Simulation summary

crystal, system, functional, result
NbW₂S₅Se, "sheet, +1.5% uniaxial strain along a shortest lattice vector", GGA-PBEsol, electronic DOS in a window of about ±0.2 eV centered on the Fermi energy 0.339 states/eV per atom
MoO3, "sheet, -0.75% biaxial strain in its plane", GLLB-SC, hole eff. mass (directional harmonic avg.) 1.401 mₑ